{"formula": "TmNiO3 perovskite", "sg": "#14", "xc": "r2SCAN+U", "remark": "4f moments left out", "net magnetization [μB/atom]": 0.2}
{"formula": "KRuO3", "sg": "#148", "xc": "r2SCAN+rVV10", "V/N [Å³/atom]": 14}
{"formula": "Ta3Te2Se4", "sg": "C2/m", "xc": "vdW-DF-cx", "E_f [eV per atom]": -0.7}
{"formula": "ZrNi5", "sg": "P6/mmm", "xc": "r2SCAN meta-GGA", "V/N [Å³/atom]": 12}
{"formula": "RbVF3", "sg": "#166", "xc": "r2SCAN+U", "highest magnetic moment on any atom [Bohr magnetons]": 2.27, "spontaneous magnetization [T]": 0.00, "magnetic energy difference ΔE = E_other − E_FM (lowest-energy other order) [meV per magnetic atom]": -80}
{"formula": "RbTi3PbBi4", "sg": "#191", "case": "spin-restricted", "xc": "r2SCAN meta-GGA", "crystal density [g/cm^3]": 7.60, "cohesive energy of the solid [eV per atom]": 3.30, "density of states at the Fermi energy [per eV per atom]": 0.41}
{"formula": "Li2YScO4", "sg": "#13", "xc": "r2SCAN meta-GGA", "crystal density [g/cm^3]": 3.87, "energy relative to competing phases [meV per atom]": 33, "cohesive energy of the solid [eV per atom]": 6.01}
{"formula": "Rb2TiSb2S6", "sg": "P-3", "xc": "evGW0", "theoretical E_gap [eV]": 2.3}
{"formula": "Na2BaPt2", "sg": "P-3m1", "xc": "DFT (PBE)", "theoretical E_gap [eV]": 0.0}
{"formula": "PdPtI4", "sg": "#2", "xc": "r2SCAN+rVV10", "E_f [eV per atom]": -0.2}
{"formula": "CrVO3(OH)", "sg": "#6", "xc": "r2SCAN+U+rVV10 fit to orders, mean field", "MFA Curie temperature from a fit to different magnetic orderings [K]": 226}
{"formula": "BeAs2", "sg": "#15", "xc": "r2SCAN+rVV10", "crystal density [g/cm^3]": 4.70, "energy relative to competing phases [meV per atom]": -143, "cohesive energy of the solid [eV per atom]": 3.57}
{"formula": "AgCu3TiS4", "sg": "#215", "xc": "DFT (PBE)", "net magnetization [μB/atom]": 0.0}
{"formula": "β-B2O3", "sg": "Cmc21", "xc": "r2SCAN meta-GGA", "ε_elec from r2SCAN": 2.89}
{"formula": "BaMgTaN3", "sg": "#107", "xc": "HSE06 hybrid DFT", "theoretical E_gap [eV]": 1.8}
{"formula": "LiCdGaF6", "sg": "#163", "xc": "r2SCAN meta-GGA", "net magnetization [μB/atom]": 0.0}